Hf3PtSe8 (P-3m1), neutral Hf interstitial, 36-atom cell | HSE06+D3(BJ) | calculated ε(lowest unoccupied) − ε(highest occupied) 0.000 eV
PdSeO3, 2D sheet | r2SCAN+rVV10 | electron affinity χ 4.4 eV